1. AgTeF6 (space group Fm-3m, no. 225): HSE (remark: without LO-TO splitting) maximum zone-center phonon frequency (no LO-TO splitting) 494 cm⁻¹
2. Cs2HfBr5I (space group I4mm, no. 107), -2% [110] uniaxial strain: HSE computed electronic band gap 3.78 eV
3. Mg2BeSe3 (space group Cc, no. 9): GGA-PBEsol ΔHf -1.04 eV per atom
4. L10 AuCu (space group P4/mmm): GGA-PBEsol (remark: without LO-TO splitting) maximum zone-center phonon frequency (no LO-TO splitting) 202 cm⁻¹
5. CdHg2Te3 (space group Cmc21, no. 36): optB86b-vdW (remark: doubtful: it includes the strain energy of another functional's geometry) E_mix (ref. CdTe and HgTe, both P63mc) 3.519 meV per atom
6. CdMg2Cu2 (space group I4/mmm): optB88-vdW lowest zone-center optical phonon frequency (negative if imaginary) 66.11 cm⁻¹
7. La2CuSi (space group Fm-3m, no. 225): GGA-PBEsol ΔHf -0.36 eV per atom
8. HfZrV2Ge2 (space group I4mm, no. 107): HSE lowest zone-center optical phonon frequency (negative if imaginary) 117.4 cm⁻¹
9. corundum divanadium trioxide (space group R-3c, no. 167), biaxial ε∥ = -3%, (10-10) plane: MGGAC DOS near EF (about ±0.2 eV) 0.297 states/eV per atom, electron spin polarization in an energy window around EF 96.67 %, largest local magnetic moment (spin contribution) 1.887 μB [observed: unstrained V2O3 (R-3c): ordered moment = 1.2 μB (for V)]
10. Sn2ZrS3Se3 (space group P3m1, no. 156), at 1 gigapascals: r2SCAN+rVV10 lowest zone-center optical phonon frequency (negative if imaginary) 24.13 cm⁻¹
11. WGeSi (space group C2/c, no. 15): PET-OMat-S (machine-learned potential) lowest zone-center optical phonon frequency (negative if imaginary) 117.8 cm⁻¹
12. TaIr (space group P4/mmm, no. 123): HSE DOS near EF (about ±0.2 eV) 0.606 states/eV per atom, average vF 7.499 10⁵ m/s, arithmetic mean of the Voigt and Reuss shear moduli 119.5 GPa, polycrystalline Young's modulus (Hill) 316.9 GPa, C11 473.6 GPa, C12 207.6 GPa